Computed values

With DFT (PBEsol), we obtain for tetragonal Ca4SbSe2Cl in I4/mmm (lattice parameters set to Ca4AsSe2Cl values) a shear modulus (Hill average) of 31.61 GPa, a Young's modulus (Hill average) of 79.46 GPa, an elastic constant C11 of 140.3 GPa, an elastic constant C12 of 19.08 GPa and an elastic constant C13 of 18.44 GPa.